Ga on Al's site next to interstitial Cu in alpha-Al2O3 (R-3c) (charge 0, spin 1/2, about C3 symmetry, nucleus: Cu with 1 Ga at 2.10 Å, 6 O at 2.12 to 2.17 Å and 1 Al at 2.28 Å, part of the defect, 2.1 Å from the atom with the most spin) was studied in DD-PBE0 on HSE06 geometries (remark: transition-metal guests' couplings missed their lab check; this charge is never the stable one; the orbital term is left out, and may be large), where its anisotropic part (A∥ − A_iso)/2 of the ⁶³Cu hyperfine interaction equals 82.9 MHz.
Within r²SCAN, niobium trialuminide (I4/mmm) (D022 structure, under a constant hydrostatic pressure of 8 GPa, in tension along [001], other stresses relaxed, stress and strain counted from the hydrostatic state) is found to have an ε_trans along [100] at ε_axial = +15% of -1.5 % and an ε_trans along [100] at ε_axial = +17.5% of -1.6 %.
Within HSE, a defect pair of tin replacing gallium and iron replacing gallium (Sn(Ga)–Fe(Ga)) in wurtzite gallium mononitride (P63mc) (charge 0, spin 2, about Cs symmetry, nucleus: Fe with 4 N at 2.00 to 2.10 Å, part of the defect and with the most spin) (remark: transition-metal guests' couplings missed their lab check; the orbital term is left out, and may be large) is found to have a ⁵⁷Fe isotropic HFC constant of -13.5 MHz and an iron-57 axial hyperfine constant (A∥ − A_iso)/2 of 5.04 MHz.
Mn on Al's site in CuAu-ordered GaAlAs2 (P-4m2) (an ordered alloy) was studied in DD-RSH-CAM (remark: may be too deep; less sure for a partly filled d or f shell; this method missed its lab check), where its acceptor ionization energy (0/-1) equals 0.35 eV and its (0/-1) level's depth below the conduction band minimum equals 1.66 eV.
Within ωB97M-V/SMD//B3LYP-D4 with no outer waters, the [Cd(C2O4)2(H2O)2]²⁻ dianion in the aqueous phase (distorted octahedral, singlet, ligand bound by 4 carboxyl O; ligand, in any protonation state: oxalate) is found to have an IAO charge on Cd of 1.58 e, a mean intrinsic atomic orbital charge per oxalate ligand of -1.84 e, a mean IAO fragment charge per aquo ligand of 0.05 e and a q_IAO(most positive H) of 0.427 e.
Within GGA-PBEsol, SnS-structured monolayer PbTe (in a form with no polar shift, on its own relaxed lattice) (remark: not checked against measurements; it has no polar well) is found to have an E − E_polar of 0.00 meV per 4-atom cell.
Within HISS, the hydrogen interstitial (H_i) in the vicinity of the SiO2–4H-SiC(11-20) interface (0.1 Å into the amorphous SiO2 from interface 1, bonded to 1 C at charge +1, bonded to 2 Si at charge -1) (remark: one site in one model; the same calculation in HSE06 missed its lab check) is found to have an Et − Ev (+1/0), 4H-SiC of 2.22 eV.
an MFM capacitor at V = 0 (film: Pca21 Hf0.5Zr0.5O2 (001), both electrodes: TiN (111) with Ti termination) (8 cation planes thick, ordered alloy, rock-salt TiN strained to fit the film, abrupt single-domain model, polarization counted from cubic fluorite, polarized from bottom to top, with one added O atom between cation planes 7 and 8 from the bottom, one per 79 Å², neutral cell) was studied in PBEsol with a finer k-mesh on r2SCAN+rVV10 geometries (remark: not checked against measurements; the added atom left the layer that it was put in; the film became distorted at an interface), where its formation energy of the added O, relative to O2 at 0 K, uncorrected equals -4.34 eV.
Within rev-vdW-DF2, CH3CH2I adsorbed on Rh(111) precovered with 1.9 acac per nm² (1.57 nm² cell, acac: acetylacetonate) is found to have a shortest I-Rh distance (adsorbate I, surface Rh) of 2.62 Å, a C–H bond length in the adsorbate of 1.10 Å, a length of the C–C bond in the adsorbed state of 1.50 Å and a C–I bond length in the adsorbate of 2.24 Å.
Within r2SCAN+rVV10 on r2SCAN geometries, the recoil ejection of Ti from the surface of fluorinated anatase TiO2(001), with 4.7 terminal F per nm² (kick along the outward normal to the Ti atom, which has 5 Ti-O bonds to the surface and lies 1.67 Å below the highest atom, 1.28 nm² cell at 0 K) (remark: not checked against measurements; the free atom's calculated spin isn't the real one's) is found to have an E_removal (neutral Ti to infinite separation, unrelaxed) of 22.07 eV.
the aqueous cleavage of the B-N bond of B(OH)2-NHBH2 (a cluster model of boron nitride) by water (3 further explicit waters, in pure water, associative path) was studied in DLPNO-CCSD(T)/CBS//B3LYP-D4 plus ωB97M-V/SMD solvation (remark: this method missed its lab check), where its G_rel of the reactant complex (RC) at 25 °C, with the infinitely separated reactants set to zero equals 15.8 kJ mol⁻¹, its Gibbs free energy of TS2 (3 H transfers) relative to the separated reactants at 25 °C equals 108.4 kJ mol⁻¹, its free energy of intermediate 2 (an adduct) with respect to the isolated reactants at 25 °C equals 67.9 kJ mol⁻¹ and its ΔG(separated reactants → product complex) at 25 °C equals -13.7 kJ mol⁻¹.
Within GGA-PBEsol, P21/c HfO2 with Se substituting for 1.56% of the anions (stress-free, Hf32O63Se cell) (remark: not checked against measurements) is found to have an energy above the polar orthorhombic phase (Pca2_1) of -64.8 meV per formula unit.
Within optB86b-vdW on r2SCAN geometries, a lithium interstitial (Li(i)) in zirconium(IV) carbide (Fm-3m) (remark: not checked against measurements) is found to have a heat of solution of Li from bulk lithium of 3.20 eV.
adsorbed (CH3)3CNH2 on Ir(111) (cyclopentadienyl precoverage 1.9 nm⁻²) (1.61 nm² cell) was studied in rev-vdW-DF2 (remark: the layer has a lower arrangement that the search missed), where its shortest N-Ir distance (adsorbate N, surface Ir) equals 2.19 Å, its maximum C–C bond distance in the adsorbate equals 1.54 Å and its C–N bond length in the adsorbate equals 1.51 Å.
the reaction (EtCp)* → cyclo[C(CHCH3)CHCHCHCH]* + H* on Al-terminated NiAl(100) was studied in optB88-vdW//rev-vdW-DF2 (remark: the same calculation in rev-vdW-DF2 missed its lab check), where its energy barrier for the surface reaction from the adsorbed initial state equals 0.79 eV.
A W atom (bonded to 2 O at 1.96 to 2.19 Å and 8 W at 2.71 to 3.31 Å; bonded to the added O; in the electrode's outer plane) at interstitial O (1.3 Å outside the electrode's outer plane) in a stack of sandwich of m-phase HfO2(010) between tungsten (110) slabs (oxygen content raised by 5.6 atoms per nm²) was studied in r2SCAN ΔSCF (remark: atoms' shifts narrowly missed their lab check; one small model of the interface), where its W 4f7/2 CEBE (zero at EF, scale calibrated to one measured line) equals 31.72 eV and its ΔEB(W 4f) relative to the electrode-interior average without the defect equals 0.62 eV.
The band of the antisymmetric N-H stretch of weakly hydrogen-bonded NH2 bonded to Si (3 modes per cell) at the reacting site before the step N-H* + RuCp2 → N-Ru(C5H5)* + CpH on β-Si3N4(0001) with 6.0 NH2 and 6.0 NH per nm² (1.5 nm² cell) was studied in r2SCAN+rVV10 (remark: such values missed their lab check in r2SCAN+rVV10), where its intensity-weighted ⟨ν̃_harm⟩ equals 3600 cm-1 and its vibrational wavenumber in the harmonic approximation with hydrogen exchanged for deuterium equals 2654 cm-1.
Within r²SCAN, an O atom (bonded to 4 In; 2.68 Å from the defect) at an O vacancy holding two H (charge +2; as one H on metal and a hydroxyl; the missing O was bonded to 3 In and 1 Zn; nearest metals In at 2.1 Å, In at 2.2 Å, Zn at 2.7 Å, In at 2.7 Å and Zn at 2.9 Å) in amorphous oxide with a metal composition of In:Ga:Zn = 3:1:1 (remark: not checked against measurements; a learned potential made the glass; without the cell's charged background, about 0.2 eV higher per unit of positive charge; with the core hole its sign may differ) is found to have an O 1s binding energy shift in the initial-state approximation, relative to the O mean in the pristine film of 0.50 eV and an initial-state contribution to the O 1s binding energy shift, referenced to the same atom with no defect present of 0.21 eV.
Within r²SCAN, F on O's site in amorphous In-Ga-Zn oxide (In:Ga:Zn = 5:1:6) (at an O site originally bonded to Zn at 1.90 Å, Zn at 1.93 Å, In at 2.09 Å) (remark: a learned potential made the glass; not checked against measurements; one site in one model; includes a lasting rearrangement of the glass) is found to have a Fermi level, counted upwards from the conduction band minimum, at which the ion takes two electrons and parts into a neutral O vacancy and a distant ion (charge +1) of 1.00 eV.
The etch step (*O)3SiCl + HF(g) → (*O)2SiClF + *OH (HF breaking the Si-O back bond) on α-cristobalite SiO2(101) with 4.9 Cl per nm² (1.63 nm² cell) was studied in HSE06-D3(BJ)//r2SCAN+rVV10 (remark: r2SCAN+rVV10 missed its lab check on barriers), where its activation energy from the adsorbed state equals 1.29 eV, its ΔETS vs. isolated reactants equals 1.11 eV, its backward barrier equals 0.47 eV and its overall activation barrier ΔE‡ (largest uphill difference between any state and a subsequent one) equals 1.29 eV.
Within DD-RSH-CAM, cadmium replacing indium (Cd(In)) in ordered In0.25Al0.75P (P-43m) (an ordered alloy) (remark: this charge state isn't settled) is found to have a nearest-neighbour Cd–P distance, charge state +1 of 2.51 Å, a Cd dopant offset from the lattice site at q = +1 of 0.07 Å, a nearest-neighbour Cd–P distance, charge state 0 of 2.51 Å and a Cd dopant offset from the lattice site at q = 0 of 0.05 Å.
Within r2SCAN+rVV10, a neutral As atom on N's site in clean GaN (11-20) (1.14 nm² cell) (remark: this method missed its lab check) is found to have a surface segregation energy from the fifth atomic layer (negative if favorable) of -3.50 eV, a second-layer segregation energy relative to the fifth atomic layer (negative if favorable) of -0.60 eV, an energy of segregation to atomic layer 3 from atomic layer 5 (negative values favor segregation) of -0.31 eV and a layer-5-to-layer-4 segregation energy, negative if favored of -0.08 eV.
Within HSE06 ΔSCF on r2SCAN+rVV10 geometries, a surface F atom (bonded to Si of the adsorbate; 0.3 Å above the adsorbate-free surface's top heavy atom) beside reacted SiMe3Cl (split into C3H9FSi (with F from the slab, with no bond to the surface) and Cl (on In)) on fluorinated bixbyite In2O3(111), with 3.4 bridging F per nm² (coverage 0.56 per nm²) (remark: its lab check passed, but had no case like this; other products may be lower) is found to have a F 1s binding energy (referenced to the vacuum level of the adsorbate-free surface, calibrated to one measured line) of 692.05 eV.
The band of the In-O stretch of OH bonded to Ga and In (mixed with the skeletal bend at OH bonded to Ga and In; skeletal bend at Mo bonded to Cl and four O; one mode per cell) at the reacting site before the step O-MoO2Cl* + H2O → O-MoO2(OH)* + HCl (earlier: MoO2Cl2 binds at O-H and loses Cl as HCl) on amorphous InGaZnO4 with 6.9 OH per nm² (1.2 nm² cell) was studied in rev-vdW-DF2 (remark: such values missed their lab check in r2SCAN+rVV10; one small patch, and a learned potential made the glass; less sure, as it couples to atoms that were held), where its wave number (harmonic) equals 395 cm-1.
Within r²SCAN, a defect pair of a hydrogen interstitial and an oxygen vacancy defect (H(i)–v(O)) in polar orthorhombic hafnium(IV) oxide (Pca21) (charge -1, at a 4-fold site of O, C1 symmetry, atom: the defect's H, with 3 Hf and 4 O as neighbours) is found to have a largest wavenumber from the one-atom partial Hessian (rest of the lattice frozen) of 1662 cm-1, a single-atom vibrational frequency along the axis of intermediate stiffness with all other atoms frozen of 1391 cm-1 and a lowest vibrational wavenumber from the single-atom partial Hessian (all other atoms frozen) of 995 cm-1.
The reaction Ge-Se + CH3OH → Ge-OCH3 + H-Se of one molecule with one Ge-Se bond in a-GeSe (at one 2.58 Å bond picked as typical, with the attacked Ge bonded to 2 Se and 1 Ge, and the leaving Se to 3 Ge at angles of 92° and 93° to the bond) was studied in r2SCAN+rVV10 (remark: this method missed its lab check on reaction energies; a learned potential made the glass; other bonds change too; includes a lasting rearrangement of the glass), where its ΔG of reaction at 25 °C, 1 bar per gas equals 2.38 eV, its ΔG of reaction at 400 °C, 1 bar per gas equals 3.09 eV and its ΔG of reaction at 900 °C, 1 bar per gas equals 3.97 eV.
the gas-phase abstraction Cu(iPr-amd) + Cl → Cu(CH3CH(CH3)NC(CH2)NCH(CH3)CH3) + HCl (iPr-amd: N,N'-diisopropylacetamidinate) was studied in transition-state theory with Eckart tunneling on r2SCAN-D4//ωB97X-D3(BJ) (remark: not checked against measurements; a lower saddle may exist; the pair may be trapped as a complex), where its log10 of the high-pressure-limit rate constant (cm³ molecule⁻¹ s⁻¹) at 100 °C equals -9.4, its log10 of the high-pressure-limit rate constant (cm³ molecule⁻¹ s⁻¹) at 200 °C equals -9.3, its log10 of the high-pressure-limit rate constant (cm³ molecule⁻¹ s⁻¹) at 300 °C equals -9.3 and its log10 of the high-pressure-limit rate constant (cm³ molecule⁻¹ s⁻¹) at 400 °C equals -9.3.
A defect pair of selenium on a lattice site and boron on a lattice site (Se(Si)–B(Si)) in elemental silicon-I (charge 0, spin 1/2, about Cs symmetry, nucleus: Se with 1 B at 2.38 Å and 3 Si at 2.51 to 2.54 Å, part of the defect, 2.53 Å from the atom with the most spin) was studied in HSE (remark: probably depends on the cell's size), where its net spin within the atom's Voronoi cell equals 0.023 electrons, its s-orbital spin population in the atom's PAW sphere equals 0.046 electrons, its atomic p spin population ρp (PAW sphere) equals -0.023 electrons and its d-orbital spin population in the atom's PAW sphere equals 0.001 electrons.
Within ωB97M-V//ωB97X-D3(BJ), the product adduct in the gas-phase ligand-exchange reaction of ReF6 with AlCl3 to give ReClF5 and AlCl2F (doublet) (remark: not checked against measurements; strong spin-orbit coupling is left out) is found to have an enthalpy change from the free reactants at 298 K of -72.3 kJ mol⁻¹.
A defect pair of tantalum replacing zirconium and scandium replacing zirconium (Ta(Zr)–Sc(Zr)) in monoclinic zirconium(IV) oxide (in its lowest form at each charge) was studied in HSEsol (remark: not checked against measurements), where its P_min (q = 0), lowest principal value of the elastic dipole tensor Pij (P > 0 for expansion) equals -8.2 eV, its intermediate eigenvalue of the elastic dipole tensor in charge state 0 (positive for lattice expansion) equals -5.9 eV and its P1 in the 0 charge state (elastic dipole principal values ordered P1 ≥ P2 ≥ P3, positive for dilatation of the crystal) equals -4.2 eV.
the reaction SiH3N(CH3)2* → N(CH3)2* + SiH3* on Ni-terminated δ-Ni2Si(100) (axes b < a < c) precovered with 5.7 CO per nm² (1.05 nm² cell) was studied in harmonic transition-state theory on r2SCAN+rVV10//rev-vdW-DF2 (remark: the same calculation in rev-vdW-DF2 missed its lab check on clean surfaces' barriers; the layer rearranges into a higher form than its reference, and a lower one may exist; an adsorbed state may be short-lived; it may split as it lands; only an estimate, as no saddle converged; may be too fast, as any rise to the separated fragments isn't counted), where its log10 of the forward rate constant in s⁻¹ at 200 °C equals 3.0, its log10 of the forward rate constant in s⁻¹ at 300 °C equals 4.6 and its log10 of the forward rate constant in s⁻¹ at 400 °C equals 5.7.
gaseous FeH (name: iron monohydride) was studied in binary-encounter-Bethe (BEB) theory on G0W0 levels//ωB97X-D3(BJ) (remark: not checked against measurements), where its peak total electron-impact ionisation cross-section equals 5.12 Å² and its electron energy E_max at peak ionization cross section equals 88 eV.